DFT results

r2SCAN predicts that tetragonal MnO6Ti2Y (P4_2/nmc) has a bulk elastic modulus of 211 GPa.